Compound	Space group	System	Method	Remark	Surface energy σ [J/m2]
anti-Ruddlesden-Popper Ca$_4$OP$_2$	-	(100) surface, 4.5 Å film	r2SCAN+rVV10	-	0.89
alpha-PbO2-type O$_2$Sn	Pbcn, orthorhombic	(001) surface, 13.1 Å film	LAK	doubtful: it includes the strain energy of another functional's geometry	1.80
ordered Mg$_{0.75}$Cd$_{0.25}$O	C2/m, monoclinic	(010) surface, 7.7 Å film	SevenNet-0 (machine-learned potential)	-	1.72
AuZr$_2$	I4/mmm, tetragonal	(001) surface, 5.7 Å film	SevenNet-l3i5 (machine-learned potential)	-	1.58
ferroelectric LiNbO$_3$	R3c, rhombohedral	(11-20) surface, 10.4 Å film	SevenNet-0+D3(BJ) (machine-learned potential)	-	1.27
ordered Sr$_{0.5}$Ca$_{0.5}$F$_2$	R-3m, rhombohedral	(11-20) surface, 7.9 Å film	PBEsol	-	0.56
fluorite-type NiSi$_2$	-	(111) surface, 12.4 Å film	r2SCAN	doubtful: it includes the strain energy of another functional's geometry	1.13
ordered Sc$_{0.6}$In$_{0.4}$N	C2/m, monoclinic	(100) surface, 4.7 Å film	rev-vdW-DF2	doubtful: it includes the strain energy of another functional's geometry	3.09